DFT results

When ZnSnBaSb<sub>2</sub> [No. 36] (under 1 GPa pressure) is calculated with DFT (PBEsol), the DOS within ~0.2 eV of E<sub>F</sub> is 0.182 states/eV per atom.
When In<sub>2</sub>SbPS<sub>6</sub> [No. 31] is calculated with PBEsol+D3, the electron band mass is 0.42 m0.